- Cu3Ag (C2/m): r²SCAN Cu 3d partial density of states at the Fermi level per eV per Cu atom 0.092, Ag 4d partial density of states at the Fermi level per eV per Ag atom 0.051
- monoclinic Ag1 Br5 Hg1 Rb1 (C2/c, #15): r2SCAN+rVV10 Ag 4d partial density of states at the Fermi level per eV per Ag atom 0.43, Hg 5d partial density of states at the Fermi level per eV per Hg atom 0.041, Br 4p partial density of states at the Fermi level per eV per Br atom 0.28
- rhombohedral Bi1 La2 S1 (R-3m, #166): r2SCAN+rVV10 La 5d partial density of states at the Fermi level per eV per La atom 0.72, La 4f partial density of states at the Fermi level per eV per La atom 0.14, Bi 6s partial density of states at the Fermi level per eV per Bi atom 0.002, Bi 6p partial density of states at the Fermi level per eV per Bi atom 0.15, S 3p partial density of states at the Fermi level per eV per S atom 0.051
- hexagonal Ge1 N2 Si1 Ti4 (P-6m2, #187): r²SCAN Ti 3d partial density of states at the Fermi level per eV per Ti atom 0.67, Ge 4s partial density of states at the Fermi level per eV per Ge atom 0.029, Ge 4p partial density of states at the Fermi level per eV per Ge atom 0.17, Si 3p partial density of states at the Fermi level per eV per Si atom 0.18, N 2p partial density of states at the Fermi level per eV per N atom 0.059
- La4Sb2PSe (P2/m): r2SCAN+rVV10 La 5d partial density of states at the Fermi level per eV per La atom 0.42, La 4f partial density of states at the Fermi level per eV per La atom 0.064, Sb 5s partial density of states at the Fermi level per eV per Sb atom 0.001, Sb 5p partial density of states at the Fermi level per eV per Sb atom 0.085, P 3p partial density of states at the Fermi level per eV per P atom 0.062, Se 4p partial density of states at the Fermi level per eV per Se atom 0.040
- monoclinic Co3 Hf1 P2 (C2/m, #12): r²SCAN Hf 5d partial density of states at the Fermi level per eV per Hf atom 0.25, Co 3d partial density of states at the Fermi level per eV per Co atom 0.48, P 3p partial density of states at the Fermi level per eV per P atom 0.11
- cubic Pt1 Si1 Sr1 (P2_13, #198): r²SCAN Sr 4d partial density of states at the Fermi level per eV per Sr atom 0.16, Pt 5d partial density of states at the Fermi level per eV per Pt atom 0.086, Si 3p partial density of states at the Fermi level per eV per Si atom 0.21
- cubic N1 Sc3 Si1 (Pm-3m, #221): r²SCAN Sc 3d partial density of states at the Fermi level per eV per Sc atom 0.78, Si 3p partial density of states at the Fermi level per eV per Si atom 0.13, N 2p partial density of states at the Fermi level per eV per N atom 0.048
- hexagonal Ga3 Ni2 Ti3 (P-62m, #189): r²SCAN Ti 3d partial density of states at the Fermi level per eV per Ti atom 1.04, Ni 3d partial density of states at the Fermi level per eV per Ni atom 0.53, Ga 4s partial density of states at the Fermi level per eV per Ga atom 0.028, Ga 4p partial density of states at the Fermi level per eV per Ga atom 0.17
- ScNiPtZn (F-43m): r²SCAN Sc 3d partial density of states at the Fermi level per eV per Sc atom 0.54, Ni 3d partial density of states at the Fermi level per eV per Ni atom 0.66, Pt 5d partial density of states at the Fermi level per eV per Pt atom 0.29, Zn 3d partial density of states at the Fermi level per eV per Zn atom 0.008
- tetragonal Co7 Hf1 (P4/mmm, #123): r²SCAN Hf 5d partial density of states at the Fermi level per eV per Hf atom 0.24, Co 3d partial density of states at the Fermi level per eV per Co atom 0.56
- orthorhombic Ca1 Mn5 P3 (Cmcm, #63): r²SCAN Ca 3d partial density of states at the Fermi level per eV per Ca atom 0.22, Mn 3d partial density of states at the Fermi level per eV per Mn atom 0.56, P 3p partial density of states at the Fermi level per eV per P atom 0.16
- trigonal Cu1 Rh1 Sr6 (P-31c, #163): r²SCAN Sr 4d partial density of states at the Fermi level per eV per Sr atom 0.65, Rh 4d partial density of states at the Fermi level per eV per Rh atom 0.12, Cu 3d partial density of states at the Fermi level per eV per Cu atom 0.031
- hexagonal Au1 Ge1 Y1 (P6_3mc, #186): r²SCAN Y 4d partial density of states at the Fermi level per eV per Y atom 0.26, Au 5d partial density of states at the Fermi level per eV per Au atom 0.028, Ge 4s partial density of states at the Fermi level per eV per Ge atom 0.006, Ge 4p partial density of states at the Fermi level per eV per Ge atom 0.050
- monoclinic Ag1 Au1 Sn2 (P2_1/m, #11): r²SCAN Ag 4d partial density of states at the Fermi level per eV per Ag atom 0.053, Au 5d partial density of states at the Fermi level per eV per Au atom 0.11, Sn 5s partial density of states at the Fermi level per eV per Sn atom 0.10, Sn 5p partial density of states at the Fermi level per eV per Sn atom 0.48
- LaCuGa (P-6m2): r²SCAN La 5d partial density of states at the Fermi level per eV per La atom 0.74, La 4f partial density of states at the Fermi level per eV per La atom 0.077, Cu 3d partial density of states at the Fermi level per eV per Cu atom 0.084, Ga 4s partial density of states at the Fermi level per eV per Ga atom 0.014, Ga 4p partial density of states at the Fermi level per eV per Ga atom 0.50
- Cr3PdP4 (Pm): r²SCAN Cr 3d partial density of states at the Fermi level per eV per Cr atom 0.89, Pd 4d partial density of states at the Fermi level per eV per Pd atom 0.47, P 3p partial density of states at the Fermi level per eV per P atom 0.27
- orthorhombic Al1 Sc1 Zn1 (Immm, #71): r²SCAN Sc 3d partial density of states at the Fermi level per eV per Sc atom 1.13, Zn 3d partial density of states at the Fermi level per eV per Zn atom 0.020, Al 3p partial density of states at the Fermi level per eV per Al atom 0.30
- hexagonal Mn1 Ni5 (P-62m, #189): r²SCAN Mn 3d partial density of states at the Fermi level per eV per Mn atom 0.26, Ni 3d partial density of states at the Fermi level per eV per Ni atom 0.96
- Pd2Pt7GaSb2 (Cmmm): r²SCAN Pd 4d partial density of states at the Fermi level per eV per Pd atom 0.47, Pt 5d partial density of states at the Fermi level per eV per Pt atom 0.80, Ga 4s partial density of states at the Fermi level per eV per Ga atom 0.13, Ga 4p partial density of states at the Fermi level per eV per Ga atom 0.084, Sb 5s partial density of states at the Fermi level per eV per Sb atom 0.045, Sb 5p partial density of states at the Fermi level per eV per Sb atom 0.42
- Ti3Co2Ni (P-3m1): r²SCAN Ti 3d partial density of states at the Fermi level per eV per Ti atom 0.78, Co 3d partial density of states at the Fermi level per eV per Co atom 0.24, Ni 3d partial density of states at the Fermi level per eV per Ni atom 0.47
- orthorhombic Ba1 Sn2 Sr1 (Cmcm, #63): r²SCAN Ba 5d partial density of states at the Fermi level per eV per Ba atom 0.33, Sr 4d partial density of states at the Fermi level per eV per Sr atom 0.39, Sn 5s partial density of states at the Fermi level per eV per Sn atom 0.021, Sn 5p partial density of states at the Fermi level per eV per Sn atom 0.24
- tetragonal Ba1 Pd1 Rh1 Sb2 (P4/nmm, #129): r²SCAN Ba 5d partial density of states at the Fermi level per eV per Ba atom 0.45, Rh 4d partial density of states at the Fermi level per eV per Rh atom 1.25, Pd 4d partial density of states at the Fermi level per eV per Pd atom 0.22, Sb 5s partial density of states at the Fermi level per eV per Sb atom 0.046, Sb 5p partial density of states at the Fermi level per eV per Sb atom 0.48
- tetragonal Ca2 Hf1 Rh5 Si2 (P4/mbm, #127): r²SCAN Ca 3d partial density of states at the Fermi level per eV per Ca atom 0.12, Hf 5d partial density of states at the Fermi level per eV per Hf atom 0.40, Rh 4d partial density of states at the Fermi level per eV per Rh atom 0.26, Si 3p partial density of states at the Fermi level per eV per Si atom 0.16